Compound; Symmetry; System; Functional; Remark; Result
zinc-blende AlAs; F-43m; Ge on Al's site, net spin 0 μB at charge +1 and 1 μB at charge 0; HSE06; -; "(+/0) donor level above the valence band 1.87 eV; (+/0) donor level below the conduction band 0.22 eV"
InAlP2; P-4m2; La on In's site, with the pure elements as reservoirs; r2SCAN with HSE06 band edges; not checked against measurements; "formation energy (EF = Eg/2) -0.59 eV; ground-state defect charge for EF − EV = Eg/2 0.00 e"
an extra B atom in amorphous Ta4N5; -; in one cell, at the highest saddle of the easiest endless path, with nearby atoms N 1.43, Ta 2.16, Ta 2.28, Ta 2.52, Ta 2.64 Å away; r²SCAN; a learned potential made the glass; "q_Bader(B) 0.60 e; rough estimate of the partial volume of boron 7.5 Å3; max. displacement u_max of the host atoms (reached by N) 0.52 Å"
monoclinic hafnium oxide; -; vacancy–In complex (v_O–In_Hf), lowest-energy structure taken separately for each charge; HSE06; not checked against measurements; "charge-state +1 relaxation volume, Fermi level pinned to the valence band edge 1.7 Å3; trace of the relaxation volume tensor for q = +1, EF at the CBM 1.8 Å3; ∂E^f/∂ε_biax, (001) plane, tensile ε > 0, q = +1, EF = VBM 2 meV/%; linear coefficient of E_f(ε) for uniaxial stress in the [100] direction, ε > 0 in tension, charge state +1, εF at the VBM 9 meV/%"
Al8SbAs7; F-43m; Si on Al's site, an ordered alloy, on the 16e site with 3 As + 1 Sb neighbours at a mean 2.49 Å, in the growth that favours it most, with chemical potentials relative to the elements of 0 eV for Si and -0.54 eV for Al; r2SCAN with HSE06 band edges + a hydrogenic model with r2SCAN's band mass; not checked against measurements; ΔEf(q = 0) with the Fermi energy at the VBM 1.33 eV
Ge(111), with one H on each top Ge atom, after adsorbing 4.8 HCl per nm²; -; removal of one surface atom as GeCl2(g), 1.25 nm² cell; HSE06//r2SCAN+rVV10; "not checked against measurements; a rebuilt layer, which a real surface needn't reach; an upper bound"; E_rem, lowest value among the sites found, any ligands sourced from the surface 2.41 eV
the reaction SiH3Cl* → SiH2Cl* + H* on Si-terminated MnP-type RhSi(011) (axes b < a < c) precovered with 4.4 PF3 per nm²; -; 1.58 nm² cell; r2SCAN+rVV10//rev-vdW-DF2; "the same calculation in rev-vdW-DF2 missed its lab check on clean surfaces' barriers; the top lies below the separated reactants or products"; reverse barrier referenced to the products adsorbed separately 0.75 eV
orthorhombic Hf0.5Zr0.5O2(100) film on an amorphous SiO2 substrate; -; "O vacancy with added 2 H (charge -2; 0.1 Å into the amorphous SiO2 from the interface; nearest its centre are Si at 1.0 Å, H at 1.4 Å and H at 1.5 Å) in a stack"; PBEsol on HSE06 geometries; "atoms' shifts narrowly missed their lab check; one small model of the interface; the alloy is an ordered stand-in"; "O 1s ΔBE due to the defect (initial state, single atom, r = 2.7 Å from the defect centre) -1.49 eV; O 1s ΔBE due to the defect (initial state, single atom, r = 2.9 Å from the defect centre) -0.22 eV; Si 2p ΔBE due to the defect (initial state, single atom, r = 3.0 Å from the defect centre) -0.73 eV; O 1s ΔBE due to the defect (initial state, single atom, r = 3.1 Å from the defect centre) -0.59 eV; O 1s ΔBE due to the defect (initial state, single atom, r = 3.2 Å from the defect centre) -0.39 eV; O 1s ΔBE due to the defect (initial state, single atom, r = 3.4 Å from the defect centre) -0.50 eV"
Li interstitial in a-HfO2; -; Fermi level at the middle of the band gap; HSE06 on r2SCAN geometries; "not checked against measurements; a learned potential made the glass"; stable charge state q 1 e
InP(110) clean surface; -; reaction ZnEt2 → ZnEt* + Et* (dissociative adsorption), cell cross-section 1.47 nm² parallel to the surface; transition-state theory on rev-vdW-DF2//r2SCAN+rVV10; r2SCAN+rVV10 missed its lab check on barriers; "lg(k/s⁻¹), adsorbed state → TS, at 100 °C 8.5; lg(k/s⁻¹), adsorbed state → TS, at 200 °C 9.3; lg(k/s⁻¹), adsorbed state → TS, at 300 °C 9.8; lg(k/s⁻¹), adsorbed state → TS, at 400 °C 10.1"
pristine Cu(110); -; "band of the skeletal bend at N bonded to two C and two Cu (mixed with the symmetric Cu-N stretch of N bonded to two C and two Cu; rock of CH3 bonded to N; one mode per cell) at the reacting site after the step SiMe3(NMe2) → SiMe3* + NMe2*, cell covering 1.1 square nanometres"; GGA-PBEsol; "not checked against measurements; the product may have lower forms"; integrated IR absorption intensity per cell, polarised along the surface normal 0.4 km/mol
NiSi2; Fm-3m; dissolved Pd, rich limits set by the pure elements or spontaneous vacancies, ignoring other compounds; optB86b-vdW on r2SCAN geometries; not checked against measurements; "Ni-rich equilibrium activation enthalpy of interstitial diffusion, with its most stable site as the zero of energy 4.25 eV; Si-rich equilibrium activation enthalpy of interstitial diffusion, with its most stable site as the zero of energy 3.76 eV"